Calculated properties

[DFT (PBEsol)] La3In (P63/mmc), -2.4% equibiaxial strain in (10-10): density of electronic states g(E) within roughly 0.2 eV on either side of the Fermi level = 1.232 states/eV per atom, E_strain = 8.036 meV/atom, average of the two in-plane principal stresses (tension taken as positive) = -1.806 GPa
[DFT (r2SCAN)] ZnCdC2O6 (R-3): lattice constant a = 4.804 Å, unit-cell parameter c = 15.63 Å, theoretical density = 4.749 g/cm^3, average nearest-neighbor distance = 1.474 Å